Simulation summary

Compound	Symmetry	Case	Functional	Theoretical electronic band gap [eV]
wurtzite-derived Mg2SbN3	-	(110)-oriented surface, 10.2 Å thin film	HISS+SOC	2.99
Mo3S3SeTe2	#8	-	r2SCAN+D3(BJ)	0.79